First-principles data

interstitial O2 molecule in amorphous In-Ga-Zn oxide (In:Ga:Zn = 5:1:3), site: beside a void, form at q = 0: triplet O2, metal bonds: none on either O, EC − EF = 0 eV, reference: O2(g)
functional: DFT (r2SCAN)
remark: a learned potential made the glass; not checked against measurements, and a related check on crystals missed; without dispersion; one site in one model
defect formation energy, q = 0: 0.42 eV
defect formation energy, q = -1: 0.24 eV

SiH/Ru(10-15) adsorption system
functional: RPBE//rev-vdW-DF2
remark: the same calculation in rev-vdW-DF2 missed its lab check
formation energy w.r.t. SiH4(g) + H2(g): -2.06 eV

self-trapped holes (a peroxide at charge +2) in amorphous InGaZnO4 of low density (5.53 g/cm³), on atoms within a few Å of an O site at the top of the valence band, originally bonded to Ga at 1.82 Å, Zn at 2.03 Å, In at 2.05 Å, Fermi level at the conduction band minimum, against the perfect film
functional: DFT (r2SCAN)
remark: a learned potential made the glass; not checked against measurements, and a related check on crystals missed; one site in one model
defect formation energy, q = +2: 2.63 eV

C2H5 adsorbed on Pt(111)
functional: RPBE//rev-vdW-DF2
remark: the same calculation in rev-vdW-DF2 missed its lab check
formation energy w.r.t. CH4(g) + H2(g): 1.46 eV

Me-amd adsorbed on Si-terminated NiSi2(111), Me-amd: N,N'-dimethylacetamidinate
functional: rev-vdW-DF2
remark: this method missed its lab check
ΔE_form with CH4, NH3 and H2 gases as the energy reference: 3.05 eV

adsorbed CH3N(CH3)CCH2 on Al/Ni-terminated NiAl(110)
functional: rev-vdW-DF2
remark: this method missed its lab check
ΔE_form with CH4, NH3 and H2 gases as the energy reference: 3.86 eV

interstitial H near the interface of HfO2 on In-terminated InP(001), 1.5 Å into the InP from interface 2, the lower cation-terminated (001) face of InP against HfO2, bonded to 1 P at charge +1, bonded to 1 P at charge -1, Fermi level at the VBM of InP, against H2 molecules
functional: hybrid DFT (HSE06)
remark: one site in one model; a charge may be bound only by the small cell; not checked against measurements
formation energy (q = 0): 0.76 eV

nitrogen substituting for oxygen in amorphous indium gallium oxide with In:Ga = 1:2, O site originally coordinated by Ga (1.84 Å) and two In (2.11, 2.19 Å), EF at the CBM, referenced to ½N2 and ½O2
functional: hybrid DFT (HSE06)
remark: a learned potential made the glass; not checked against measurements, and a related check on crystals missed; one site in one model; includes a lasting rearrangement of the glass
defect formation energy, q = +1: 5.33 eV

near-interface oxygen vacancy in a-HfO2/a-InGaZnO4, with the Fermi level at the a-InGaZnO4 VBM and O2 molecules as reference state, 2.7 Å into a-InGaZnO4 from interface 1, bonds to 1 gallium, 1 indium and 1 zinc
functional: DFT (r2SCAN)
remark: one site in one model; a lower structure may be missing; not checked against measurements
formation energy (q = +2): -0.41 eV

Mo(HBr)(NH)Br2* on the Mo/N-terminated β-Mo2N(001) surface
functional: rev-vdW-DF2
remark: this method missed its lab check; some starts fell apart, so it may be short-lived
formation energy w.r.t. Mo(s) + HBr(g) + NH3(g) + H2(g): -3.88 eV

SiFN(CH3)2* on Si-terminated Mo3Si(110)
functional: rev-vdW-DF2
remark: this method missed its lab check
formation energy relative to CH4(g), NH3(g), SiH4(g), HF(g) and H2(g): -1.09 eV

interstitial N2 molecule in amorphous In-Ga-Zn oxide (In:Ga:Zn = 1:2:1), average over void-adjacent sites, EF = EC, referenced to gas-phase N2
functional: hybrid DFT (HSE06)
remark: a learned potential made the glass; not checked against measurements; without dispersion
defect formation energy, q = 0: 1.08 eV

CH3C/Co(0001) adsorption system
functional: r2SCAN+rVV10//rev-vdW-DF2
remark: the same calculation in rev-vdW-DF2 missed its lab check
formation energy w.r.t. CH4(g) + H2(g): 1.84 eV

substitutional F at the O site in amorphous In2O3, on a threefold O site with In neighbors at 2.09, 2.14 and 2.17 Å in the pristine host, Fermi energy at the conduction band edge, with respect to ½F2 and ½O2
functional: DFT (r2SCAN)
remark: a learned potential made the glass; not checked against measurements; one site in one model
defect formation energy, q = +1: -2.04 eV

incorporated water (one molecule, as H2O or two hydroxyls) in amorphous In-Ga-Zn-O with [In]:[Ga]:[Zn] = 1:1:4, mean over sites beside voids, Fermi level at the conduction band minimum, against water vapour
functional: HISS
remark: a learned potential made the glass; not checked against measurements, and a related check on crystals missed; without dispersion
formation energy (charge 0, as two hydroxyls): -1.27 eV
formation energy (charge 0, as a whole molecule): -0.48 eV

Ir(CH3C(O)CHC(CH2)O) adsorbed on Si-terminated IrSi(011) (axes b < a < c)
functional: optB88-vdW//rev-vdW-DF2
remark: the same calculation in rev-vdW-DF2 missed its lab check
formation energy w.r.t. Ir(s) + CH4(g) + H2O(g) + H2(g): 4.69 eV

substitutional F at the O site in amorphous Ga2O3, on a threefold O site with Ga neighbors at 1.81, 1.89 and 1.90 Å in the pristine host, Fermi energy at the conduction band edge, with respect to ½F2 and ½O2
functional: hybrid DFT (HSE06)
remark: a learned potential made the glass; not checked against measurements; one site in one model
defect formation energy, q = +1: 0.38 eV

Si-terminated hexagonal MoSi2(10-11) with adsorbed CH2CCH
functional: optB88-vdW//rev-vdW-DF2
remark: the same calculation in rev-vdW-DF2 missed its lab check
formation energy w.r.t. CH4(g) + H2(g): 2.61 eV

nitrogen incorporated in place of oxygen in an amorphous oxide of In, Ga and Zn in the atomic ratio 1:4:1, O site with bonds to Ga (1.82, 1.83 Å) and Zn (2.02 Å) before defect formation, εF at the CBM, μ = ½E(N2) and ½E(O2)
functional: HISS
remark: a learned potential made the glass; not checked against measurements, and a related check on crystals missed; a single hole may be bound too weakly; one site in one model
defect formation energy, q = 0: 4.40 eV

SiH2/Ir(211) adsorption system
functional: r2SCAN+rVV10//rev-vdW-DF2
remark: the same calculation in rev-vdW-DF2 missed its lab check; some starts fell apart, so it may be short-lived
formation energy w.r.t. SiH4(g) + H2(g): -2.10 eV

Co(CH3C(O)CHC(CH2)O)(acac)2 adsorbed on Al/Co-terminated CoAl(110), acac: acetylacetonate
functional: RPBE//rev-vdW-DF2
remark: the same calculation in rev-vdW-DF2 missed its lab check; close to its periodic image, so may depend on the cell's size
formation energy w.r.t. Co(s) + CH4(g) + H2O(g) + H2(g): 21.16 eV

amorphous indium gallium zinc oxide (In:Ga:Zn = 1:3:6 in atomic ratio) with interstitial oxygen, at a site where it rests at charge 0 as a peroxide ion, with O bonded to Zn at 2.04 Å, In at 2.27 Å, Zn at 2.34 Å, and O bonded to Zn at 1.99 Å, Zn at 2.12 Å, Fermi level at the conduction band minimum, against ½O2
functional: HISS
remark: a learned potential made the glass; not checked against measurements, and a related check on crystals missed; one site in one model
defect formation energy, q = 0: 0.85 eV
defect formation energy, q = -2: -2.12 eV

CHCCCH2CHC/Rh(211) adsorption system
functional: r2SCAN+rVV10//rev-vdW-DF2
remark: the same calculation in rev-vdW-DF2 missed its lab check; the slab's lower magnetic state isn't used
formation energy w.r.t. CH4(g) + H2(g): 5.97 eV

CH2CHCH/Mo(110) adsorption system
functional: rev-vdW-DF2
remark: this method missed its lab check
formation energy w.r.t. CH4(g) + H2(g): 1.44 eV